At the r²SCAN level, Sn substituting for Ga (site 2 of 6) in a sheet of Ga6SeTe5 (1 of 18 replaced) (remark: doubtful) shows a workfunction of 4.2 eV. According to PBEsol, Ir5Rh4(001) (space group No. 139) (7.6 Å slab) has a workfunction of 5.5 eV. According to HSE06, the (100) surface of Zr2Co2Sn (space group Cmmm) (3.9 Å film) has a workfunction of 3.8 eV. At the HSE06 level, LaMg2Sn2Zn2(11-20) (space group No. 166) (4.7 Å slab) shows a workfunction of 3.7 eV. At the LDA level, B4OsPu(010) (space group No. 65) (14.1 Å slab) (remark: not the ground state) shows a workfunction of 3.4 eV. According to r²SCAN, Co3Ru2(001) (space group No. 71) (12.6 Å slab) has a workfunction of 4.2 eV. According to r2SCAN+D3(BJ)+SOC, AgAuPdSn(11-20) (space group No. 156) (9.2 Å slab) has a workfunction of 4.5 eV. According to HSE06, a (110)-oriented slab of MoTiV2 (thickness ~9 Å, Ta replacing the outermost Ti atoms) has a workfunction of 4.9 eV.